1. MgInF5 in C2/c: DFT (r2SCAN) formation energy -3.23 eV per atom
2. TaV4B4 in I4/mmm: DFT (r2SCAN) shear modulus 200.4 GPa, Young's modulus 474 GPa
3. Co8Ni3 in C2/m: DFT (r2SCAN) volume 10.7 Å³ per atom
4. Fe4C in Cmmm: DFT (r2SCAN) density 7.36 g/cm³, energy above competing phases 145 meV/atom, cohesive energy 5.11 eV/atom, states at Fermi level 0.40 per eV per atom
5. PdScAlTe5 in P2/m: r2SCAN+rVV10 volume 30.1 Å³ per atom
6. MoAgSi2 in P4mm: DFT (r2SCAN) density 7.36 g/cm³, energy above competing phases 349 meV/atom, cohesive energy 4.46 eV/atom, states at Fermi level 0.47 per eV per atom
7. ZrTa2C2 in P-3m1: DFT (r2SCAN) formation energy -0.71 eV per atom
8. ScAs3S6 in C2/m: the learned potential PET-MAD, at its own relaxed structure and not DFT's volume in a learned potential, at its own relaxed structure 22.93 Å³ per atom, formation energy in a learned potential, at its own relaxed structures -0.564 eV per atom, energy above rivals in a learned potential, at its own relaxed structures 106 meV per atom